Simulation summary

| Crystal | Symmetry | Theory | Result | expt. |
|---|---|---|---|---|
| FeOF (iron oxyfluoride) | No. 31 | r2SCAN+rVV10 | ρ_calc 4.66 g/cm^3; ΔE vs. competing phases -2 meV/atom; cohesive energy per atom 5.03 eV/atom | FeOF (rutile, P42/mnm): density 4.53 g/cm³ (directly observed density) |
| MnAl2BO6 | P21 | r2SCAN+U | V/N 8.7 Å³ per atom | - |